- Ta1 W2 in Fd-3m: SOGGA volume per atom 17.0 Å³ per atom
- Cu1 Ga7 in Fm-3m: PET-OMat-S (machine-learned potential) lowest optical-branch frequency at the BZ center (negative for an imaginary mode) -38.47 cm^-1